DFT results

DFT (r2SCAN) run on tetragonal Au2ZnSiS4 [I-42m] finished: conduction-band effective mass = 0.15 m_0
DFT (r2SCAN) run on B20 PtAl, [110], [001] shear strain component = +0.75% finished: density of electronic states g(E) within roughly 0.2 eV on either side of the Fermi level = 0.192 states/eV per atom, energy difference ΔE with respect to the unstrained lattice = 0.210 meV per atom, σ_shear = 0.615 GPa